Computed values

| crystal | symmetry | case | functional | remark | result |
|---|---|---|---|---|---|
| vanadium disilicide | P6_222 | C40-type, sheared along [-12-1-3] on the (11-21) plane, remaining stresses relaxed to zero | r2SCAN | - | shear-induced dilatation at 21% shear strain 4.1 %; shear-induced dilatation at 22.8% shear strain 4.8 %; shear-induced dilatation at 24.5% shear strain 5.8 % |
| Ca diffusion along the Σ5 (310)[001] symmetric tilt grain boundary in fcc Rh | - | - | RPBE | the same calculation in r2SCAN missed its lab check | energy difference between substitutional Ca and the most stable state of Ca there 0.00 eV; energy of substitutional Ca paired with an Rh-site vacancy, relative to the lowest-energy Ca state there 0.49 eV; ΔE_int for Ca (interstitial or interstitialcy, relative to the most stable Ca state there) 0.79 eV |
| theta-alumina | - | silicon–hydrogen defect pair (Si_Al–H_i), charge 0, C1 symmetry, local vibrational mode: the highest of 3, mainly a stretch of Si-H | r2SCAN | - | harmonic frequency 2223 cm-1; harmonic vibrational frequency of the deuterated defect (H → D) 1592 cm-1 |
| an antiparallel bilayer of CdI2 in AbC AcB stacking | - | sites lettered from the bottom, anions in capitals | optB86b-vdW | not checked against measurements | computed bandgap 2.24 eV |
| homogeneous gas-phase silylation step GeCl4 + Si2Cl6 → GeCl3SiCl3 + SiCl4 | - | - | PW6B95-D3(BJ)//ωB97X-D3(BJ) | not checked against measurements | enthalpy barrier at 298 K with respect to the free reactants on the singlet potential energy surface 282.9 kJ mol⁻¹ |
| Si(111), with one OH on each top Si atom | - | ordered monolayer of the aminosilane C10H17NSi (O-H* + R-SiMe2(NMe2) → O-SiMe2R* + HNMe2, R = phenyl), 2.23 × 10¹⁴ molecules/cm², 2 per cell | r2SCAN+rVV10 on rev-vdW-DF2 geometries | not checked against measurements | monolayer formation energy per molecule from the uncoated substrate and the vapor (negative values favorable) -1.04 eV |
| a-Ga-Zn-O (cation ratio Ga:Zn = 2:1) | - | Zn atom (bonded to 4 O; 3.38 Å from the defect) at an O vacancy holding one H (charge +1; as H on metal; the missing O was bonded to 3 Ga; nearest metals Ga at 1.7 Å, Ga at 2.1 Å, Ga at 3.0 Å, Ga at 3.0 Å and Zn at 3.1 Å) | HSE06 on r2SCAN geometries | such values missed their lab check; a learned potential made the glass | ⁶⁷Zn quadrupolar coupling constant C_Q 23.1 MHz |
| reaction Ru(tmm)(CO)3* + O* → Ru(tmm)(CO)2* + CO2* on Ru(10-15) precovered with 8.9 O per nm² | - | 1.69 nm² cell, tmm: trimethylenemethane | rev-vdW-DF2 | this method missed its lab check on clean surfaces' barriers; the layer rearranges into a higher form than its reference, and a lower one may exist; an adsorbed state may be short-lived; the layer rearranges into a lower form than its reference; the layer has a lower arrangement that the search missed; the barrier may be far too high, as the path may not begin at the reactant's lowest pose; the search may have missed a lower arrangement of the layer; the barrier may be too low, as DFT didn't follow the whole path; DFT didn't follow the whole path | E_act vs. separately adsorbed reactants 1.62 eV |
| added Ir atom in a-Ta3N5 | - | energetically preferred site of each cell, arithmetic mean over cells | r2SCAN+rVV10 on r2SCAN geometries | not checked against measurements; a learned potential made the glass; charge or spin leaves the guest in some cells; a charge between them is left out, as it didn't stay on the guest | charge-state transition level (+/-) referenced to the VBM 1.35 eV |
| pristine (0001) facet of Co | - | ordered monolayer of the phosphonic acid C12H11O3P (R-PO(OH)2 → RPO3H* + ½ H2, R = biphenyl-4-yl), 3.17 × 10¹⁴ molecules/cm², 1 per cell | r2SCAN+rVV10 on rev-vdW-DF2 geometries | not checked against measurements; uncertain by about 0.2 μB | ΔM_spin of the FM slab upon adsorption 0.4 μB per molecule |
| diffusion of the pair of substitutional P and a vacancy on Si sites along the (110) twin boundary in MnP-type NiSi | - | - | r2SCAN | not checked against measurements | migration barrier along [001] 1.86 eV; migration barrier along [1-10] 1.86 eV; migration barrier along the easiest direction, referenced to bulk 0.38 eV; migration barrier in the easiest direction minus the bulk's, plus the segregation energy -0.35 eV |
| polar o-ZrO2 co-doped on the cation sublattice with Mg (6.25%) and Mo (6.25%) | - | stress-free, one SQS (Zr28Mg2Mo2O64), homogeneous switching, polar layers become spacers and spacers become polar | r2SCAN+rVV10 | this method missed its lab check; another path to the same state is lower; real films switch at far lower fields | intrinsic coercive field for forward switching, from the steepest slope of the energy path 11.4 MV/cm; intrinsic coercive field from the maximum slope of the switching path, backward 8.1 MV/cm |
| 4H-silicon carbide | - | beryllium-on-silicon substitution complexed with a vanadium-on-silicon substitution, 4H polytype, charge 0, spin 1/2, on the hexagonal site of Si and the quasi-cubic site of Si, about C1 symmetry, nucleus: C with 1 Be at 1.82 Å and 3 Si at 1.85 to 1.87 Å, 3.19 Å from the atom with the most spin | HSE06 | - | smallest-magnitude principal value of the ¹³C hyperfine tensor 7.26 MHz; principal ¹³C hyperfine coupling constant of intermediate magnitude 7.43 MHz; principal ¹³C hyperfine coupling constant of largest magnitude 31.4 MHz; core-polarization contribution to the ¹³C isotropic hyperfine coupling constant -8.76 MHz |
| titanium trialuminide | I4/mmm | D0₂₂, (001)[010] shear, other stress components relaxed | r2SCAN | - | shear stress based on instantaneous area at a shear strain γ of 1.4% 1.47 GPa; shear stress based on instantaneous area at a shear strain γ of 3.5% 3.66 GPa; shear stress based on instantaneous area at a shear strain γ of 7% 7.18 GPa; shear stress based on instantaneous area at a shear strain γ of 10.5% 10.4 GPa; shear stress based on instantaneous area at a shear strain γ of 14% 13.1 GPa; shear stress based on instantaneous area at a shear strain γ of 17.5% 15.1 GPa |
| clean β-Ga2O3(010) surface | - | C atom (in C6H16NSi; bonded to H, N and 2 C; C-N 1.52 Å, C-C 1.53 Å) of reacted SiH3(NiPr2) (split into C6H16NSi (on Ga and O) and H (on Ga)), adsorbed at an areal density of 0.73/nm² | PBEsol ΔSCF on r2SCAN+rVV10 geometries | not checked against measurements; the surface is metastable, as it has a lower form; other products may be lower | core-level C 1s binding-energy shift (relative to C bonded to H, N and 2 C in gaseous SiH3(NiPr2)) 0.31 eV |
| amorphous 1:4:1 indium-gallium-zinc oxide | - | random atom, no defects introduced | r2SCAN ΔSCF | not checked against measurements; a learned potential made the glass | shift in In 3d core-electron binding energy (ΔCEBE) from the In average of the film without defects, maximum of 16 sites 0.64 eV; 1σ spread of the In 3d core-level binding-energy shift over 16 sites 0.33 eV; average In 3d chemical shift for indium bonded to 5 O (6 sites, relative to the mean indium binding energy in the defect-free film) -0.01 eV; average In 3d chemical shift for indium bonded to 6 O (8 sites, relative to the mean indium binding energy in the defect-free film) -0.10 eV; avg. ΔBE(O 1s) (64 sites, vs. mean O BE of the defect-free film) -0.05 eV; lowest O 1s core-level shift among 64 sites, relative to the mean O 1s binding energy of the defect-free film -0.99 eV |